Computed values

LDA run on MgCdSn2O6 (space group R3, No. 146), at a pressure of 5 GPa finished: calculated smallest valence-to-conduction band gap at the same k-point = 1.829 eV
PBEsol run on MgZnTe2 (space group R3m, No. 160), -0.5% [11-20] uniaxial strain finished: unit cell dimension c = 21.87 Å, crystal density = 4.688 g cm⁻³, mean distance to the closest neighbouring atom = 2.669 Å, minimum first-shell coordination distance d_min of Zn = 2.632 Å, maximum distance from Zn to its first-shell neighbors = 2.675 Å, mean transverse normal strain = 0.152 %
PET-OMAD-S (machine-learned potential) run on Ag2In (space group Pmm2, No. 25), -1.2% (100) biaxial strain finished: atomic volume = 18.6 A^3/atom
PBEsol run on TaHfSi2 (space group R-3m, No. 166) finished: formation enthalpy = -0.36 eV atom⁻¹
PBEsol run on Ga2AsP (space group Cm, No. 8), -2% [001] uniaxial strain finished: maximum distance from P to its first-shell neighbors = 2.358 Å, mean transverse normal strain = 0.352 %
PET-OMat-S (machine-learned potential) run on Cd3Zn3S5Se (space group P3m1, No. 156) (remark: without LO-TO splitting) finished: ω_max(Γ) = 318 cm-1
PBE run on Sn2CdSeTe2 (space group P3m1, No. 156) finished: elastic modulus C44 = 16.74 GPa, Poisson's ratio (Voigt–Reuss–Hill average) = 0.330, longitudinal wave velocity of the polycrystalline aggregate = 3.176 km s⁻¹, polycrystalline transverse sound velocity = 1.600 km s⁻¹, Debye temperature Θ_D from the average sound velocity = 172.4 K
PBEsol run on ScInN2 (space group P4/mmm, No. 123) finished: formation enthalpy = -0.92 eV atom⁻¹